PET-OMAD-S (machine-learned potential) predicts that Pd4GeSi [P-6] has a lowest zone-centre optic mode frequency (negative when imaginary) of 60.37 cm-1.

r²SCAN predicts that Co2InP [P21] (remark: doubtful: it includes the strain energy of another functional's geometry) has a formation energy of -0.05 eV per atom.

LAK predicts that Pb3CdSe4 [R-3m] (remark: doubtful: it includes the strain energy of another functional's geometry) has a formation energy of -0.68 eV per atom.

PBEsol predicts that LuVHg [Fmm2] (-1% biaxial strain in the (010) plane) has a distance from Lu to its farthest first-shell neighbor of 3.507 Å and a lattice strain Δd/d_0 of the (010) planes of 0.481 %.